{"formula": "Ca3Ge2P4", "sg": "No. 14", "case": "V_P, Wyckoff position 4e (0.0, 0.56, 0.75), at the chemical potential limit most favorable to the defect", "xc": "r2SCAN with HSE06 band edges", "remark": "further charges may be stable", "defect formation energy E^f for a mid-gap Fermi level [eV]": 0.97}
{"formula": "zinc-blende GaAs", "case": "Au_Ga, at the chemical potential limit most favorable to the defect", "xc": "r2SCAN with HSE06 band edges", "defect formation energy E^f for a mid-gap Fermi level [eV]": 1.20}
{"formula": "Ag2InBS4", "sg": "No. 82", "case": "H_i, at the chemical potential limit most favorable to the defect", "xc": "r2SCAN with HSE06 band edges", "defect formation energy E^f for a mid-gap Fermi level [eV]": 1.46}
{"formula": "stannite Cu2ZnSiTe4", "sg": "I-42m", "case": "Te vacancy, in the growth that favours it most", "xc": "r2SCAN+rVV10 with HSE06 band edges", "remark": "further charges may be stable", "defect formation energy E^f for a mid-gap Fermi level [eV]": 2.51}
{"formula": "Na2AuSb", "sg": "No. 63", "case": "V_Au, at the chemical potential limit most favorable to the defect", "xc": "r2SCAN+rVV10 with HSE06 band edges", "defect formation energy E^f for a mid-gap Fermi level [eV]": 1.10}
{"formula": "Rb2(OH)Br", "sg": "P21/m", "case": "interstitial Br, in the growth that favours it most", "xc": "r2SCAN+rVV10 with HSE06 band edges", "defect formation energy E^f for a mid-gap Fermi level [eV]": 2.66}
{"formula": "K2Te3", "sg": "No. 62", "case": "F_Te, Wyckoff 4c, x = 0.24, y = 0.25, z = 0.79, in the chemical potential limit that most favors the defect", "xc": "r2SCAN+rVV10 with HSE06 band edges", "defect formation energy E^f for a mid-gap Fermi level [eV]": 1.40}
{"formula": "KNa2P3O9", "sg": "No. 2", "case": "H_i, at the chemical potential limit most favorable to the defect", "xc": "r2SCAN with HSE06 band edges", "defect formation energy E^f for a mid-gap Fermi level [eV]": 1.62}